Simulation summary

When the (103) facet of TiW$_{2}$Re [Immm, #71] is calculated with r²SCAN, the work function is 3.86 eV.

When the (110) surface of LiSiB [F-43m] is calculated with r2SCAN+rVV10, the work function is 3.63 eV.

We ran r²SCAN on the (102) facet of BaMg$_{2}$Sn$_{2}$ [P4/nmm, #129] and found that its work function is 2.66 eV.

We ran r²SCAN on the (111) facet of Mg$_{3}$HfIr$_{4}$ [P4/mmm, #123] and found that its work function is 4.11 eV.

We ran r²SCAN on the (041) surface of W2SiB2 [Cmmm] and found that its work function is 4.62 eV.

We ran r²SCAN on the (112) surface of Y2Ni4GaSi3 [P-4m2] (no spin) and found that its work function is 4.12 eV.

When the (101) facet of Co$_{4}$Ru$_{3}$ [I4/mmm, #139] is calculated with r²SCAN, the work function is 4.46 eV.

We ran r²SCAN on the (021) facet of Th$_{2}$Au$_{3}$Al$_{4}$Si$_{2}$ [Cmmm, #65] and found that its work function is 3.57 eV.

We ran r²SCAN on the (110) facet of full-Heusler Fe$_{2}$VSi and found that its work function is 4.63 eV.

When the (01$\bar{1}$2) facet of Pd$_{3}$C [R$\bar{3}$c, #167] is calculated with r²SCAN, the work function is 4.55 eV.

We ran r²SCAN on the (100) facet of YCo$_{3}$Ni$_{2}$ [Cmmm, #65] and found that its work function is 4.10 eV.

We ran r²SCAN on the (010) surface of Dy2Ni3Ga5 [Ibam] and found that its work function is 3.86 eV.

We ran r²SCAN on the (211) facet of Zr$_{2}$Ge [I4/mcm, #140] and found that its work function is 4.03 eV.

When the (11$\bar{3}$) facet of Mn$_{2}$Fe$_{3}$ [C2/c, #15] is calculated with r²SCAN, the work function is 4.01 eV.

When the (0001) facet of Zr$_{2}$CBi [P6$_{3}$/mmc, #194] is calculated with r²SCAN, the work function is 4.70 eV.

When the (11$\bar{2}$0) facet of LuNi$_{5}$ [P6/mmm, #191] is calculated with r²SCAN, the work function is 4.23 eV.